Computed values

monoclinic HfO2 (P21/c), (Cu_i + Mg_Hf) complex, charge -3, atom: Cu with 4 O at 1.94 to 2.49 Å, 1 Mg at 2.53 Å and 3 Hf at 2.56 to 2.75 Å, part of the defect / HSE06 ΔSCF on r2SCAN geometries (remark: such values missed their lab check, which had only other elements) / Cu 2p BE shift referenced to the copper-on-hafnium defect with charge -3: 1.66 eV